Simulation summary

Crystal; Space group; Theory; Result
Ca3CSe; Cm; r2SCAN; cell volume per atom 27.0 Å3/atom
indium aluminum tin oxide InAlSnO5; C2/m; r²SCAN+rVV10; cell volume per atom 13.7 Å3/atom
Li2BiO2(IO3); Pnnm; r2SCAN; formation enthalpy -1.25 eV per atom
barium nickel carbide BaNiC; P4322; r2SCAN; formation enthalpy -0.13 eV per atom